DFT results

- Ga7AlAs2Sb6 (Pm, No. 6): PBEsol volume per atom 27.1 Å³ per atom
- Cr2FePtNi2 (P4mm): MACE-MPA-0 (machine-learned potential) (remark: without LO-TO splitting) highest optical phonon frequency at Γ 260 1/cm